Simulation summary

HSE run on ordered Cd0.5Hg0.5S in P-4m2, under 4 GPa pressure finished: relative change in volume ΔV/V0 = -5.711 %
r²SCAN run on Sn4SSeTe2 in R-3m, under 3 GPa pressure finished: relative change in volume ΔV/V0 = -5.324 %
r²SCAN run on SrNiSeO6 in P312, under 4 GPa pressure finished: relative change in volume ΔV/V0 = -3.139 %
GGA-PBEsol run on Ba2Ni2In in R-3m, under 1 GPa pressure finished: relative change in volume ΔV/V0 = -5.222 %
r²SCAN run on AgCu2SbTe4 in I-42m, under 4 GPa pressure finished: relative change in volume ΔV/V0 = -6.572 %
r²SCAN+rVV10 run on Hf3TiSe5Te3 in P3m1, at 8 GPa finished: relative change in volume ΔV/V0 = -14.52 %
r²SCAN run on Hf2TiSiO8 in I-4m2, at 9 GPa finished: relative change in volume ΔV/V0 = -3.658 %
HSE run on CaCd2ZnSe4 in R3m, under 4 GPa pressure finished: relative change in volume ΔV/V0 = -7.137 %
r²SCAN run on B3PAsSb in P3m1, under 8 GPa pressure finished: relative change in volume ΔV/V0 = -5.264 %
r²SCAN run on CuPt-type In0.5Al0.5P, under 1.5 GPa pressure finished: relative change in volume ΔV/V0 = -1.828 %
HSE06+D3 run on solid hydrogen peroxide (HO) in P4_12_12, under 2 GPa pressure finished: relative change in volume ΔV/V0 = -7.677 %
r²SCAN run on ScAl2N3 in P3m1, under 16 GPa pressure finished: relative change in volume ΔV/V0 = -7.338 %
r²SCAN run on ZnSiN2 in I-42d, at 2.5 GPa finished: relative change in volume ΔV/V0 = -1.097 %
r²SCAN+D3(BJ) run on ordered AuBr0.5I0.5 in P-42_1m, under 0.5 GPa pressure finished: relative change in volume ΔV/V0 = -2.480 %
r²SCAN run on Na4Be4AsP3 in I4mm, at 9 GPa finished: relative change in volume ΔV/V0 = -11.89 %
r²SCAN run on Cs2PdF6 in P-3m1, under 20 GPa pressure finished: relative change in volume ΔV/V0 = -26.55 %